Computed values

MgAuF5 (magnesium gold fluoride) (space group #2)
functional: DFT (r2SCAN)
static dielectric constant: 5

Sr4VMoO8 (strontium vanadium molybdenum oxide) (space group #12)
functional: r2SCAN+U and HSE06
static dielectric constant: 20

Ca5V3O13 (calcium vanadium oxide) (space group #176)
functional: r2SCAN and HSE06
static dielectric constant: 10

In2SiSeS2 (space group #2)
functional: r2SCAN and r2SCAN+rVV10
static dielectric constant: 45

alpha-Bi(SeO3)Cl
functional: DFT (r2SCAN)
static dielectric constant: 20

CsClO4 (space group Pnma)
functional: DFT (r2SCAN)
static dielectric constant: 5

intermetallic Zr2Pd2GaBi (space group #122)
functional: DFT (r2SCAN)
static dielectric constant: 24

LiMnFeF6 (space group P321)
functional: r2SCAN+U and HSE06
static dielectric constant: 8